Simulation summary

* wurtzite ZnO: PBE+D4 formation energy per atom -1.50 eV atom⁻¹; vs observed: formation enthalpy = -350.5 kJ/mol, or -1.816 eV/atom (hexagonal, 298 K)
* orthorhombic BaCaSn2O6 in Amm2: GGA-PBEsol formation energy per atom -2.28 eV atom⁻¹
* hexagonal ZrN in P63/mmc, uniaxial [0001] strain of -1%: r²SCAN (remark: without LO-TO splitting) ω_max(Γ) 640 cm^-1
* tetragonal Pb3Se2Te in I4/mmm: GGA-PBE (remark: without LO-TO splitting) ω_max(Γ) 111 cm^-1
* ZnGeSe3, sheet: GGA-PBEsol mean density of states in a window of roughly ±0.2 eV centred on EF 0.322 states/eV per atom
* rhombohedral SnSiO4 in R-3m: MACE-MPA-0 (machine-learned potential) wavenumber of the lowest-lying optical phonon at the Brillouin zone centre (negative if imaginary) -136.1 cm^-1
* trigonal MgZnO2 in P3m1, uniaxial [1-100] strain of -0.5%: GGA-PBE energy relative to the unstrained structure 0.138 meV atom⁻¹, uniaxial normal stress (compression negative) -0.622 GPa
* D022 VAl3, +2.4% (001) biaxial strain: PET-MAD-S 1.6 (machine-learned potential) (remark: without LO-TO splitting) ω_max(Γ) 363 cm^-1
* As2Te3, sheet, strained +4.8% along both in-plane axes: GGA-PBE orientationally averaged effective hole mass (harmonic average) 1.276 m0, energy relative to the unstrained structure 22.65 meV atom⁻¹, mean normal membrane stress (tension positive) 1.727 N/m
* tetragonal Pb2TiSnO6 in P4/mmm: GGA-PBEsol orientationally averaged effective hole mass (harmonic average) 0.471 m0
* orthorhombic Mg7S6Se in Imm2: DFT-LDA orientationally averaged effective hole mass (harmonic average) 0.731 m0
* orthorhombic HfSi2O6 in C222, under +3.6% shear between [100] and [001]: GGA-PBEsol CBM effective mass 0.57 m0